Within DFT (r2SCAN), a substitutional Pb impurity at the Na site in MgNaBO<sub>3</sub> (C2/c) (1/6 substitution) is found to have a net spin magnetic moment per cell of 1 μ_B and a largest on-site spin moment of 0.156 μ_B. intermetallic Ti<sub>2</sub>NbAl<sub>8</sub> (Cm) was studied in PET-OMat-S (machine-learned potential), where its VRH shear modulus G equals 75.68 GPa, its E<sub>VRH</sub> equals 184.9 GPa, its largest normal-mode wavenumber at the simulation cell's Brillouin-zone center equals 341.1 cm-1 and its ΔH<sub>mix</sub> relative to Nb<sub>3</sub>Al<sub>8</sub> (C2/m) and Ti<sub>3</sub>Al<sub>8</sub> (C2/m) equals -2.397 meV per atom.